Simulation summary

formula & space group & case & method & remark & energy of formation [eV] \\
\hline
BeZnTe$_2$ & P$\bar{4}$m2 & neutral Zn monovacancy, 32-atom supercell, referenced to the pure elements & MACE-MPA-0 (machine-learned potential) & - & 1.8 \\
RuAgBi$_2$O$_6$ & R3 & neutral interstitial F, 30-atom supercell, referenced to the pure elements & N12 & doubtful: it includes the strain energy of another functional's geometry & -1.6 \\
Y$_8$InSn$_5$ & I$\bar{4}$ & neutral Y monovacancy (site 2 of 2), 28-atom supercell, referenced to the pure elements & SevenNet-l3i5 (machine-learned potential) & - & 2.2 \\
Hf$_3$SnN$_2$ & P6$_3$/mmc & neutral Hf monovacancy (3-fold site), 36-atom supercell, referenced to the pure elements & PET-OMat-S (machine-learned potential) & - & 1.6 \\
Hf2Nb2CN2 & Imm2 & neutral Nb vacancy (5-fold site), 35-atom cell, from the pure elements & r2SCAN meta-GGA & - & 3.7 \\
Ta3Pt & Pm-3n & neutral O interstitial, 32-atom cell, Ta-rich & DFT (PBEsol) & - & -2.3 \\
ordered Ge$_{2.5}$Si$_{4.5}$C & Pm & neutral Si antisite on the Ge site (next to 2 Ge and 2 Si), 32-atom supercell, referenced to the pure elements & LAK & doubtful: it includes the strain energy of another functional's geometry & -0.3 \\
tin ditelluride (SnTe$_2$) & P$\bar{3}$m1 & neutral Te self-interstitial, 27-atom supercell, Te-rich conditions & DFT (PBEsol) & doubtful: the cell, or its vacuum, may be too small for this result & 1.8 \\